IrPt2Al2 (I4/mmm) | r2SCAN | shear modulus: 68 GPa | Young's modulus: 185 GPa
BiHgNb5Ta (Cmcm, orthorhombic) | r2SCAN | shear modulus: 31 GPa | Young's modulus: 86 GPa
PbSr3Se4 (I4/mmm, tetragonal) | r2SCAN+rVV10 | shear modulus: 29 GPa | Young's modulus: 73 GPa
Nb3ZrC4 (R-3m, rhombohedral) | r2SCAN | shear modulus: 205 GPa | Young's modulus: 498 GPa
GeTa2O6 (Cc) | r2SCAN | shear modulus: 73 GPa | Young's modulus: 186 GPa
SrZr(PO4)2 (P-1) | r2SCAN | shear modulus: 47 GPa | Young's modulus: 116 GPa
La7C36O6 (P-31m, trigonal) | r2SCAN+rVV10 | shear modulus: 86 GPa | Young's modulus: 212 GPa
Sc2Se (P4/nmm, tetragonal) | r2SCAN | shear modulus: 55 GPa | Young's modulus: 134 GPa
Al4OsFe (I4_1/amd, tetragonal) | r2SCAN | shear modulus: 135 GPa | Young's modulus: 326 GPa
BeB12H12 (R-3, rhombohedral) | r2SCAN | shear modulus: 9 GPa | Young's modulus: 22 GPa
VO2 (P-1) | r2SCAN+U | shear modulus: 61 GPa | Young's modulus: 163 GPa
RuMgSb (F-43m, cubic) | r2SCAN | shear modulus: 35 GPa | Young's modulus: 96 GPa
Cs4RbLi4Te4 (I4/mmm) | r2SCAN+rVV10 | shear modulus: 8 GPa | Young's modulus: 19 GPa
sodium disilicate (Na2Si2O5) (I-4, tetragonal) | r2SCAN | shear modulus: 25 GPa | Young's modulus: 61 GPa [expt.: Na2Si2O5 (amorphous): shear modulus = 22.9 GPa, Young's modulus = 60.3 GPa]
Sc2O2Te (I4/mmm, tetragonal) | r2SCAN | shear modulus: 45 GPa | Young's modulus: 118 GPa
Hf2TlN3 (P-3m1, trigonal) | r2SCAN | shear modulus: 72 GPa | Young's modulus: 185 GPa
NbPo2 (C2/m, monoclinic) | r2SCAN+rVV10 | shear modulus: 22 GPa | Young's modulus: 56 GPa
W2PbO8 (P2_13, cubic) | r2SCAN | shear modulus: 27 GPa | Young's modulus: 73 GPa
Ni3Hg4Ag2F30 (R-3, rhombohedral) | r2SCAN+rVV10 | shear modulus: 10 GPa | Young's modulus: 28 GPa
KSi3P3 (Pbam) | r2SCAN+rVV10 | shear modulus: 24 GPa | Young's modulus: 58 GPa
AlZnPt2 (P4/mmm, tetragonal) | r2SCAN+rVV10 | shear modulus: 81 GPa | Young's modulus: 215 GPa
Sc5Sb4Te (Immm, orthorhombic) | r2SCAN+rVV10 | shear modulus: 44 GPa | Young's modulus: 110 GPa
Ti3ZrO8 (C2/c, monoclinic) | r2SCAN | shear modulus: 52 GPa | Young's modulus: 143 GPa
Ca3IrO6 (R-3) | r2SCAN | shear modulus: 48 GPa | Young's modulus: 125 GPa